bare molybdenum(110), reaction Ru(EtCp)(NC4H4) → C11H12NRu* + H* (by C-H scission; Ru(EtCp)(NC4H4) = (ethylcyclopentadienyl)(pyrrolyl)ruthenium), in-plane cell area 1.12 nm²
functional: r²SCAN+rVV10
remark: this method missed its lab check on barriers
E_TS relative to the separated reactants: -3.96 eV

free pair of neutral manganese and rubidium atoms, different orbitals for different spins, lowest state found
functional: scalar-relativistic r²SCAN
expectation value of the total spin-squared operator S² at r = 0.6 Å: 0.00
expectation value of the total spin-squared operator S² at r = 0.7 Å: 0.00
expectation value of the total spin-squared operator S² at r = 0.8 Å: 0.00
expectation value of the total spin-squared operator S² at r = 0.9 Å: 0.00
expectation value of the total spin-squared operator S² at r = 1 Å: 2.01
expectation value of the total spin-squared operator S² at r = 1.1 Å: 2.00

the aqueous cleavage of the Ge-H bond of GeH(GeH3)2-H (a cluster model of germanium) by HF, 2 further explicit waters, etchant at 1 mol/L, direct path with no adduct
functional: ωB97M-V/SMD//B3LYP-D4
remark: this method missed its lab check
electronic complexation energy (reactant complex minus separated reactants): -20.2 kJ mol⁻¹
electronic energy of the transition state relative to the separated reactants (Ge-F forms, Ge-H breaks and H transfer): 109.2 kJ/mol
E_el(product complex) − E_el(separated reactants): -13.3 kJ mol⁻¹

monoclinic zirconium oxide, pair made of a Ge substitutional on Zr and a N substitutional on O, charge -1, at a 4-fold site of O, C1 symmetry, atom: the defect's N, with 1 Ge, 3 Zr and 3 O as neighbours
functional: PBEsol at r²SCAN's lattice
Einstein wavenumber ν̃_E in the stiffest direction with the remaining atoms held fixed: 636 cm⁻¹

aqueous conversion of [TiO(C2F3O2)(OH)(H2O)3] (distorted octahedral, singlet, ligand bound by 1 carboxyl O) to [TiO(C2F3O2)(OH)(H2O)2] (square pyramidal, singlet, ligand bound by 1 carboxyl O), balanced by liquid water; ligand, in any protonation state: trifluoroacetate
functional: r²SCAN-D4/SMD//B3LYP-D4 with no outer waters
remark: not checked against measurements
standard Gibbs free energy change at 25 °C: 4.6 kJ mol⁻¹

conversion of adsorbed CH3C(O)NCH2 and adsorbed oxygen into adsorbed CH3C(O)NCH and adsorbed OH on Ru(0001)
functional: rev-vdW-DF2
remark: this method missed its lab check
transition-state energy relative to the separately adsorbed reactants: 1.63 eV

a-InGaZnO4 (low density, 5.53 g/cc), Ga atom (bonded to 4 O at 1.83 to 1.93 Å), melt-quench model no. 4, without defects
functional: r²SCAN
remark: such values missed their lab check; a learned potential made the glass
⁷¹Ga quadrupolar coupling constant C_Q: 20.5 MHz
asymmetry η_Q of the quadrupole coupling tensor: 0.36

MoNI(ad) → MoI(ad) + N(ad) on β-Mo2N(001) (Mo/N-terminated)
functional: r²SCAN+rVV10//rev-vdW-DF2
remark: this method puts whole depositions too far uphill
reaction energy relative to isolated adsorbed species, without coadsorbate interactions: 0.61 eV

Lu3Cu4Ge4 (space group Immm), crystal structure from r²SCAN, cell edges a, b, c in order of increasing length
functional: LAK
areal ballistic conductance for transport normal to the (111) plane: 0.290 ×10¹⁵ S/m²

amorphous In-Ga-Zn oxide (In:Ga:Zn = 5:1:6), In atom (neighbours O at 2.13, 2.18, 2.19, 2.21 and 2.34 Å; H at 2.01 Å; nearest metal Zn at 3.12 Å; 2.01 Å from the defect) at an O vacancy holding two H (charge 0; as two H on metals; the missing O was bonded to 3 In; nearest metals In at 2.0 Å, In at 2.4 Å, In at 2.5 Å, In at 2.6 Å and In at 3.1 Å)
functional: r²SCAN ΔSCF
remark: not checked against measurements; a learned potential made the glass; includes a lasting rearrangement of the glass
E_B(In 3d) − ⟨E_B(In 3d, defect-free film)⟩: -0.17 eV

free pair of neutral rhodium and lanthanum atoms, different orbitals for different spins, lowest state found
functional: scalar-relativistic r²SCAN
number of spin-up minus spin-down electrons with the atoms 1.4 Å apart: 0.00
number of spin-up minus spin-down electrons with the atoms 1.5 Å apart: 0.00
number of spin-up minus spin-down electrons with the atoms 2 Å apart: 0.00

GeS2 in non-crystalline form, one Ar atom, at the bottleneck of one simulation cell, centered 2.53 Å from the nearest atom of the unperturbed glass, shortest guest–host contact Ar···S 3.02 Å
functional: rev-vdW-DF2 on r²SCAN+rVV10 geometries
remark: not checked against measurements; a learned potential made the glass; the top is approximate, as no saddle converged
overall permeation barrier along the optimal minimum-energy path (MEP) through the glass, referenced to the isolated gas species: 0.59 eV
diffusion energy barrier ΔE_diff (top of the easiest pathway through the glass, with the lowest-energy site as zero): 0.85 eV

the gas-phase dissociation NiF3 → NiF2 + F
functional: r²SCAN-D4//ωB97X-D3(BJ)
remark: not checked against measurements
bond dissociation energy at 0 K: 2.51 eV

WZ Al0.67Sc0.33N (bulk), ordered alloy with zigzag chains of the rarer cation, at +1% biaxial strain in its (0001) plane
functional: HSE06 on r²SCAN+rVV10 geometries
remark: not checked against measurements
calculated E_g: 3.88 eV

elemental silicon-I, pair made of a substitutional Zn atom and Fe in an interstitial position, charge 0, spin 2, about Cs symmetry, nucleus: Zn with 4 Si at 2.29 to 2.48 Å and 1 Fe at 2.41 Å, part of the defect, 2.41 Å from the atom with the most spin
functional: HSE06
remark: the isotropic part lacks core polarization
⁶⁷Zn principal hyperfine coupling constant (smallest in magnitude): -2.19 MHz
zinc-67 hyperfine interaction along the principal axis of intermediate coupling strength: -3.71 MHz
⁶⁷Zn principal hyperfine coupling constant (largest in magnitude): -5.81 MHz

H2S adsorbed on Ge(100)-(2×1), with one SH and one H on each dimer, and every SH on the same side of the row, coverage 0.78 per nm², intact
functional: HSE06-D3//r²SCAN+rVV10
remark: not checked against measurements
adsorption energy (negative if bound): -0.34 eV